HSE06 predicts that near-interfacial interstitial C in a stack of nitrided SiO2 on the polar faces of 4H-SiC (0.4 Å into the 4H-SiC from interface 1, the Si face, (0001), of 4H-SiC against nitrided SiO2, bonded to 4 Si at charge +2, bonded to 4 Si at charge -2) (remark: one site in one model; the defect moves or rebonds away from this site) has a spin-only total magnetic moment of the supercell, charge state 0 of 2 μB, a C–Si bond length, the shortest bond of the C atom, in charge state 0 of 1.862 angstrom, an IAO charge on the carbon atom (q = 0) of -1.06 e and a largest atomic Hirshfeld spin population, on C, charge state 0 of 0.86 μB.
r²SCAN gives the complex formed by a N-for-O substitution and an Y-for-Zr substitution in ordered Hf0.5Zr0.5O2 [No. 7] (polar orthorhombic, layer-by-layer Hf/Zr ordering on (001), defect charge +2, O site (nearest neighbors: 2 Hf at 2.04–2.13 Å, 1 Zr at 2.17 Å)) a Bader charge of one O atom 2.2 Å from the defect center of -0.90 e, a Bader charge of one O atom 2.3 Å from the defect center of -1.35 e, a Bader charge of one Hf atom 2.4 Å from the defect center of 2.53 e, a Bader charge of one O atom 2.5 Å from the defect center of -1.33 e, a Bader charge of one O atom 2.6 Å from the defect center of -1.35 e and a Bader charge of one Hf atom 2.6 Å from the defect center of 2.61 e.
HSE06 ΔSCF on r2SCAN geometries predicts that the complex formed by a Sb-for-Ge substitution and a vacant O site in tetragonal germanium dioxide (charge +1, atom: Sb with 5 O at 2.00 to 2.11 Å, part of the defect) (remark: such values missed their lab check, which had only other elements) has a Sb 3d core-level shift with respect to Sb_Ge in the +1 charge state of -1.15 eV.
HSE06 gives a substitutional W dopant in diamond cubic silicon [No. 227] (charge -1, spin 1/2, about D2d symmetry, nucleus: Si with 3 Si at 2.35 to 2.36 Å and 1 W at 2.41 Å, 2.41 Å from the atom with the most spin, mean of 4 alike) (remark: the isotropic part lacks core polarization) a smallest-magnitude principal value of the ²⁹Si hyperfine tensor of 39.3 MHz, a ²⁹Si principal hyperfine coupling constant (intermediate in magnitude) of 39.9 MHz and a largest-magnitude principal component of A(²⁹Si) of 42.1 MHz.
r²SCAN predicts that AlSb (space group F-43m) doped with Te to 1.1×10²¹ cm⁻³ (6.25% substitution of Sb) (periodically repeated neutral impurity, at the pure host's r2SCAN+rVV10 lattice constants, SOC not included) (remark: not checked against measurements) has a height of the L valley above the bottom of the conduction band in the pure host of 0.229 eV, a doping-induced shift of the L valley relative to the conduction band edge of -0.025 eV, an energy of the Γ valley above the CBM (undoped) of 0.626 eV and a Gamma-valley energy shift with respect to the CB edge due to doping of -0.099 eV.
r²SCAN gives a P-for-Zn substitution in cubic zinc sulfide a closest phosphorus–sulfur distance, charge state +3 of 2.08 angstrom, a phosphorus displacement from the lattice site in the +3 charge state of 0.01 angstrom, a closest phosphorus–sulfur distance, charge state -1 of 2.32 angstrom, a phosphorus displacement from the lattice site in the -1 charge state of 0.85 angstrom, a closest phosphorus–sulfur distance, charge state -2 of 2.29 angstrom and a phosphorus displacement from the lattice site in the -2 charge state of 1.42 angstrom.
LC-ωPBE-D3(BJ)/SMD//B3LYP-D4 predicts that the cleavage of the Al–O bond by H3PO4 in water for the AlCl2(H2O)-OAl(OH)2(H2O) cluster model of Al2O3 (3 additional explicit water molecules, 1 M etchant, pathway in which the metal first binds the incoming group) (remark: this method missed its lab check; the metal has fewer neighbors than in many solids, so may react far more easily than its film; the metal may hold too few waters; ωB97M-V's barriers on metals are below measured ones; forms with a further bridge, which can be much lower, were left out) has a largest free energy barrier at 25 °C measured from the reactants or any preceding minimum of 32.7 kJ mol⁻¹ and a lg(k/s⁻¹) per bond from Eyring theory at 25 °C and c(etchant) = 1 mol/L of 7.1.
LDA predicts that rock salt AlN with Mg on 12.5% of the cation sites and W on 4.17% of the cation sites (stress-free, one quasi-random Al40Mg6W2N48 cell) (remark: not checked against measurements) has a cell parameter a of 4.062 angstrom.
PBEsol ΔSCF on r2SCAN+rVV10 geometries gives an N atom (bonded to 2 C and Ta) of intact adsorbed Ta(NtBu)(NEt2)3 on Al2O3(0001) (α phase, clean surface) (coverage = 0.73/nm2) (remark: not checked against measurements; partly dissociated, with a bond stretched by over 18%) a N 1s core-electron binding-energy shift compared with N bonded to 2 C and Ta in isolated gas-phase Ta(NtBu)(NEt2)3 of 0.44 eV.
HSE06 predicts that silicon dangling bond backed by one germanium, one oxygen and one silicon atom near the interface of HfO2/SiO2 on Si0.5Ge0.5(001) strained to the silicon lattice (0.7 Å into the Si0.5Ge0.5 from interface 1, the upper (001) face of Si0.5Ge0.5 against SiO2, total charge 0, reaction: among the atoms of Si• + H2S, a step that breaks Ge-Si, Hf-S and S-H and forms Si-H and Si-S) (remark: one path at one site in one model; a more direct path may be much lower; not checked against measurements) has an energy barrier from the initial state to the transition state of 1.96 eV and an E_a,rev of 1.84 eV.
HSE06-D3(BJ)//r2SCAN+rVV10 predicts that the reaction O-H* + O-Zr(OH)3* → (O)2Zr(OH)2* + H2O (condensation; following O-H* + ZrCl4 → O-ZrCl3* + HCl and then O-ZrCl3* + H2O → O-ZrCl2(OH)* + HCl and then O-ZrCl2(OH)* + H2O → O-ZrCl(OH)2* + HCl and then O-ZrCl(OH)2* + H2O → O-Zr(OH)3* + HCl; the grafted Zr is bonded to one O and one OH of the surface) on amorphous SiO2 with a surface OH density of 4.1 nm⁻² (in-plane supercell area of 1.45 nm²) (remark: one patch of a glass that a learned potential made) has a computed pre-reaction bandgap of the thin slab with surface states included of 6.85 eV, an ε_HOMO of the starting slab relative to the vacuum level of -8.37 eV, an energy of the slab's lowest unoccupied state relative to the vacuum level before reaction of -1.52 eV and a computed band gap E_g of the thin slab with surface states at the transition-state geometry of 7.11 eV.
r²SCAN gives an O atom (bonded to 2 In and 1 Zn; 3.33 Å from the defect) at interstitial H (charge -1; as a hydroxyl; nearest metals In at 2.5 Å, In at 2.5 Å, Zn at 2.9 Å, In at 2.9 Å and Zn at 3.0 Å) in a-InGaZnO (In:Ga:Zn = 2:1:3) (remark: not checked against measurements; a learned potential made the glass; metals trap two of the electrons, and in HSE06 such forms are almost never as stable as charge +1; includes a lasting rearrangement of the glass; without the cell's charged background, about 0.2 eV higher per unit of positive charge; with the core hole its sign may differ) an initial-state ΔBE(O 1s) vs. the O mean in the defect-free film of -0.57 eV and an O 1s binding energy shift in the initial-state approximation, relative to the same atom without the defect of -0.03 eV.
r²SCAN gives an O atom (bonded to 2 In and 2 Ga; 3.67 Å from the defect) at interstitial H (charge -1; as H on metal; nearest metals In at 1.8 Å, In at 2.1 Å, In at 2.3 Å, In at 2.8 Å and In at 3.5 Å) in a-InGaO (In:Ga = 3:1) (remark: not checked against measurements; a learned potential made the glass; usually not the lowest form at this charge; without the cell's charged background, about 0.2 eV higher per unit of positive charge; with the core hole its sign may differ) an initial-state ΔBE(O 1s) vs. the O mean in the defect-free film of 0.14 eV and an O 1s binding energy shift in the initial-state approximation, relative to the same atom without the defect of -0.07 eV.
ωB97X-D3(BJ) gives the gas-phase oxidative addition of HF to Ru(CO)3 to form RuHF(CO)3 an entropy of reaction at 298 K and 1 bar of -142.3 J/(mol K) and a vibrational zero-point term in Δ_rH of 5.3 kJ mol⁻¹.
r²SCAN gives a Ga atom (with a share of the trapped electrons; neighbours O at 1.84, 1.84 and 1.87 Å; nearest metal Ga at 2.39 Å; 1.76 Å from the defect) at an O vacancy with one H 2.2 Å away (charge -1; as H on metal; the missing O was bonded to 2 Ga and 1 Zn; the metals nearest to the vacant site are Ga at 1.6 Å, Ga at 1.7 Å, Zn at 2.4 Å, Ga at 3.0 Å and Ga at 3.1 Å) in a-GaZnO (Ga:Zn = 5:1) (remark: a learned potential made the glass; metals trap two of the electrons) an increase in s-electron count within the atomic sphere relative to the same atom without the defect of 0.08.
r²SCAN gives an O atom (bonded to 2 Ga and 1 Zn at 1.84 to 2.07 Å) in a-GaZnO (Ga:Zn = 1:1) (pristine, quenched model 7) (remark: such values missed their lab check; a learned potential made the glass) a nuclear quadrupole coupling constant C_Q of ¹⁷O of 5.01 MHz and an electric-field-gradient (EFG) asymmetry η of 0.75.
ωB97M-V//ωB97X-D3(BJ) predicts that the gas-phase dissociation Co(acac)(C2H4) → Co(C2H4) + acac (acac: acetylacetonato) (remark: not checked against measurements; a ground state's spin is unsure; spin-contaminated) has a D_0 of 4.68 eV.
HSE06 (partly with r2SCAN force constants) + T-matrix and Boltzmann transport predicts that a Zn-for-Si substitution in β-silicon nitride (neutral defect with 2 unpaired electrons, directionally averaged) (remark: the same calculation in r2SCAN missed its lab check; leaves out scattering by the defect's spin or reorientation; may not be converged in the phonon mesh; this method makes the pure crystal's conductivity far too high; the force constants are rough) has a phonon thermal conductivity at 300 K and a defect density of 1 × 10¹⁷ cm⁻³ of 203 W/(m·K), a phonon heat conductivity for 1 × 10¹⁸ defects per cubic centimetre at 300 K of 194 W/(m·K), a lattice heat conductivity for 1 × 10¹⁹ defects per cubic centimeter at 300 K of 146 W/(m·K) and a lattice thermal conductivity at 300 K for a defect concentration of 1 × 10²⁰ cm⁻³ of 66.3 W/(m·K).
HSE06 gives a vacancy on the Si site near the interface of the HfO2/SiO2 layers on Si(001) (Si side of interface 1 (upper Si(001) face adjoining SiO2), depth 7.2 Å, site with 4 Si neighbors) (remark: one site in one model; a nearby site is lower; a lower state of another sort isn't counted; the defect moves or rebonds away from this site; this method missed its lab check) a defect effective U parameter centered on charge state 0 of 0.29 eV and a defect effective U parameter centered on charge state -1 of 0.43 eV.
r2SCAN+rVV10 gives isolated Cl adatom on an unsupported BiOCl monolayer (remark: such values missed their lab check) a (1-/0) defect level above the top of the valence band of 1.03 eV, a (1-/0) defect level below the bottom of the conduction band of 2.17 eV and an ε(0/-1) − E_vac of -6.68 eV.
HSE06 gives a K-for-Dy substitution in cubic dysprosium oxide (at the 8a Wyckoff position with 6 O nearest neighbours, average distance 2.28 Å) a closest potassium–oxygen distance, charge state 0 of 2.51 angstrom, a potassium displacement from the lattice site in the 0 charge state of 0.07 angstrom, a closest potassium–oxygen distance, charge state -1 of 2.54 angstrom, a potassium displacement from the lattice site in the -1 charge state of 0.02 angstrom, a closest potassium–oxygen distance, charge state -2 of 2.55 angstrom and a potassium displacement from the lattice site in the -2 charge state of 0.00 angstrom.
RPBE//rev-vdW-DF2 predicts that BH3 adsorbed on Ir(111) precovered with 1.9 acac per nm² (1.61 nm² cell, acac: acetylacetonate) (remark: the same calculation in rev-vdW-DF2 missed its lab check on clean surfaces) has an adsorption energy E_ads (negative = bound) of -1.88 eV.
LAK ΔSCF on r2SCAN geometries gives the nearest metal to an H on metal at an O vacancy holding one H (charge +1) in amorphous In-Ga oxide (In:Ga = 1:2) (remark: not checked against measurements; a learned potential made the glass; some sites aren't minima in HSE06; some sites include a lasting rearrangement of the glass) a Ga 2p XPS BE shift variability between sites where the probed atom is Ga (1 SD, n = 21) of 0.24 eV.
TASK on r2SCAN+rVV10 geometries predicts that ferroelectric orthorhombic (Pca2_1) Hf0.5Zr0.5O2(111) sandwiched between short-circuited Rh(111) electrodes (6 cation planes thick, ordered alloy, fcc Rh strained to fit the film, abrupt single-domain model, polarization counted from cubic fluorite, with 1 O added for each outermost cation at its top interface, polarized toward the top interface) (remark: not checked against measurements) has a change in electron barrier height at the top interface relative to the stoichiometric interface of 0.94 eV.